BeCdGe2P4 in No. 82
functional: PET-OMAD-S (machine-learned potential)
elastic stiffness c44: 55.20 GPa
Voigt-Reuss-Hill Poisson ratio ν_VRH: 0.271
longitudinal wave speed cL in a polycrystal: 5.749 km/s
isotropic aggregate VS: 3.224 km/s
elastic Debye temperature θD: 396.3 K

FeCuGa2 in P4/mmm
functional: BEEF-vdW
density of states within about 0.2 eV of the Fermi energy: 0.614 states/eV per atom
avg. Fermi velocity vF: 3.719 10⁵ m/s
spin polarization ratio near the Fermi energy: -47.79 %
maximum local spin moment: 1.836 Bohr magnetons

Cd7Al in No. 225
functional: DFT (PBEsol)
remark: doubtful
density of states within about 0.2 eV of the Fermi energy: 0.331 states/eV per atom

Ta5CN4 in No. 166, 6 GPa
functional: MACE-MPA-0 (machine-learned potential)
V/N: 10.9 Å3/atom

AgGaSe2O8 in No. 12, +1.2% [001] uniaxial strain
functional: HSE06 hybrid DFT
remark: doubtful
directionally averaged hole effective mass (harmonic mean): 3.400 m_0

TiGaF6 in No. 148
functional: OFR2
theoretical band gap Eg: 0.00 eV

TiAlBr6 in No. 148
functional: r2SCAN+D3(BJ)
remark: doubtful: the run may have ended in a false, metastable or unconverged electronic or spin state
density of states within about 0.2 eV of the Fermi energy: 0.535 states/eV per atom

Rb2FeF5 in No. 123, +1.5% [001] uniaxial strain
functional: HSE06 hybrid DFT
remark: doubtful: two programs disagree under PBEsol
theoretical band gap Eg: 4.74 eV

CoSc2O in No. 166, -1% [0001] uniaxial strain
functional: r2SCAN meta-GGA
length of lattice vector a: 3.115 Å
unit-cell parameter c: 19.26 Å
density ρ: 5.074 g/cm³
mean NN distance: 2.340 Å
shortest Sc nearest-neighbour distance: 2.262 Å
d_max from Sc to its first coordination shell: 2.262 Å

Hf3Al5 in No. 47
functional: SevenNet-l3i5 (machine-learned potential)
heat of formation: -0.41 eV per atom

HfZrSbAs in P-3m1
functional: DFT-LDA
density of states within about 0.4 eV of the Fermi energy: 0.306 states/eV per atom

Mg2GaO4 in No. 139
functional: MACE-MPA-0 (machine-learned potential)
remark: without LO-TO splitting
highest optical phonon frequency at Γ: 705 cm^-1